DFT results

Task: estimate the r2SCAN+rVV10 result for Sn2OF2 (C2/m, No. 12).
Answer: stiffness matrix element C44 19.0 GPa, stiffness matrix element C55 22.1 GPa, stiffness matrix element C66 9.8 GPa, stiffness matrix element C15 -11.0 GPa, stiffness matrix element C25 -1.9 GPa and stiffness matrix element C35 0.3 GPa

Task: estimate the r²SCAN result for La2MoN4 (P21/c).
Answer: stiffness matrix element C44 53.0 GPa, stiffness matrix element C55 40.5 GPa, stiffness matrix element C66 58.7 GPa, stiffness matrix element C15 -6.4 GPa, stiffness matrix element C25 0.2 GPa and stiffness matrix element C35 11.5 GPa

Task: estimate the r²SCAN result for Tl2Ba2Ca3Cu4O12 (I4/mmm).
Answer: stiffness matrix element C11 219 GPa, stiffness matrix element C12 94.9 GPa, stiffness matrix element C13 51.3 GPa, stiffness matrix element C33 158 GPa, stiffness matrix element C44 40.8 GPa and stiffness matrix element C66 87.6 GPa

Q: What does r²SCAN give for Rh4YLaGe4 (P4/mmm, No. 123)?
A: The stiffness matrix element C11 is 217 GPa, the stiffness matrix element C12 is 100 GPa, the stiffness matrix element C13 is 96.1 GPa, the stiffness matrix element C33 is 178 GPa, the stiffness matrix element C44 is 74.6 GPa and the stiffness matrix element C66 is 97.8 GPa.

Q: What does r²SCAN give for In5Ag2Sr (Immm, No. 71)?
A: The stiffness matrix element C11 is 77.9 GPa, the stiffness matrix element C12 is 35.3 GPa, the stiffness matrix element C13 is 30.1 GPa, the stiffness matrix element C22 is 102 GPa, the stiffness matrix element C23 is 43.8 GPa and the stiffness matrix element C33 is 76.9 GPa.

Q: What does r²SCAN give for Zn5Pd5Ca2 (Pmmm, No. 47)?
A: The stiffness matrix element C44 is 36.2 GPa, the stiffness matrix element C55 is 43.4 GPa and the stiffness matrix element C66 is 42.9 GPa.

Q: What does r2SCAN+rVV10 give for SnPt2S6 (C2/m, No. 12)?
A: The stiffness matrix element C11 is 35.8 GPa, the stiffness matrix element C12 is 17.0 GPa, the stiffness matrix element C13 is 19.9 GPa, the stiffness matrix element C22 is 175 GPa, the stiffness matrix element C23 is 44.3 GPa and the stiffness matrix element C33 is 157 GPa.

Q: What does r²SCAN give for CrLaC2 (Amm2, No. 38)?
A: The stiffness matrix element C44 is 51.1 GPa, the stiffness matrix element C55 is 64.4 GPa and the stiffness matrix element C66 is 71.2 GPa.

Q: What does r²SCAN give for CaMn3Ge2 (P63/mmc)?
A: The stiffness matrix element C11 is 120 GPa, the stiffness matrix element C12 is 62.5 GPa, the stiffness matrix element C13 is 21.2 GPa, the stiffness matrix element C33 is 93.6 GPa and the stiffness matrix element C44 is 33.8 GPa.

Task: estimate the r²SCAN result for Ca2Sr2BaF10 (I4/mmm, No. 139).
Answer: stiffness matrix element C11 114 GPa, stiffness matrix element C12 59.3 GPa, stiffness matrix element C13 48.4 GPa, stiffness matrix element C33 144 GPa, stiffness matrix element C44 29.1 GPa and stiffness matrix element C66 42.8 GPa

Q: What does r²SCAN give for AuGe (P6_3/mmc, No. 194)?
A: The stiffness matrix element C11 is 118 GPa, the stiffness matrix element C12 is 92.3 GPa, the stiffness matrix element C13 is 74.8 GPa, the stiffness matrix element C33 is 185 GPa and the stiffness matrix element C44 is 18.3 GPa.

Q: What does r2SCAN+rVV10 give for SnAu2BaSe3S (P1, No. 1)?
A: The stiffness matrix element C45 is -2.1 GPa, the stiffness matrix element C46 is 1.1 GPa and the stiffness matrix element C56 is 0.2 GPa.